Computed values

compound	system	functional	remark	B_H [GPa]	shear modulus (Voigt–Reuss–Hill average) [GPa]
Pca21-phase HfO2 containing Ce on 12.5% of the cation sites, the dopants grouped on adjacent sites	unstrained Hf28Ce4O64 supercell	DFT-LDA	not checked against measurements	233	109
polar orthorhombic (Pca21) ZrO2 with La on 3.12% of the cation sites, Ga on 3.12% of the cation sites and compensating vacancies on 1.56% of the O sites	stress-free, one quasi-random Zr30LaGaO63 cell	DFT-LDA	not checked against measurements	195	100
P21/c HfO2	cell relaxed to zero stress	r2SCAN+rVV10	not checked against measurements	192	105
ZrO2:Al (Pca2₁, 6.25% cation-site substitution, 1.56% of O sites vacant for charge balance)	fully relaxed, single Zr30Al2O63 SQS	HSE06 hybrid DFT	not checked against measurements	192	85
Hf0.5Zr0.5O2:Be (Pca2₁, 9.38% cation-site substitution, 4.69% of O sites vacant for charge balance)	fully relaxed, single Zr15Hf14Be3O61 SQS	DFT-LDA	not checked against measurements	205	90
Hf0.5Zr0.5O2:Ba (Pca2₁, 3.12% cation-site substitution, 1.56% of O sites vacant for charge balance)	fully relaxed, single Zr16Hf15BaO63 SQS	DFT (PBEsol)	not checked against measurements	198	100
polar orthorhombic (Pca21) HfO2 with Mg on 9.38% of the cation sites and compensating vacancies on 4.69% of the O sites	stress-free, one quasi-random Hf29Mg3O61 cell	HSE06 hybrid DFT	not checked against measurements; uncertain, as one strain is very soft	194	88
tetragonal P42/nmc ZrO2 containing 12.5 Y atoms per 100 cation sites and 3.12 compensating vacancies per 100 O sites (dopants successively filling adjacent cation sheets normal to the polar phase's [010] direction)	unstrained Zr28Y4O62 supercell	r2SCAN+rVV10	not checked against measurements; the tetragonal cell is distorted, and is tetragonal only on average	191	66